DFT results

crystal & system & functional & remark & log10 uptake rate on Ru(0001) minus log10 uptake rate on SiOCH at 150 °C & log10 uptake rate on Ru(0001) minus log10 uptake rate on SiOCH at 250 °C & log10 uptake rate on Ru(0001) minus log10 uptake rate on SiOCH at 350 °C \\
\hline
bare Ru(0001) versus methylated amorphous SiO$_2$ (SiOCH model) with 2.8 Si-CH$_3$ per nm² and 1.4 OH per nm² & initial uptake of RuO4 after the inhibitor trimethoxy(propyl)silane (100 Pa; a full layer wherever it stays), precursor at 10 Pa & transition-state theory on optB88-vdW//r²SCAN+rVV10 (no better than guessing on published processes) & r2SCAN+rVV10 missed its lab check on sticking probabilities; first steps on ideal surfaces, not a film's selectivity; one patch of a glass that a learned potential made; the slab may have a lower form; this approach missed its lab check on selectivity; uptake on Ru(0001) may be too high; uptake on SiOCH may be too low & 12.0 & 10.5 & 9.5 \\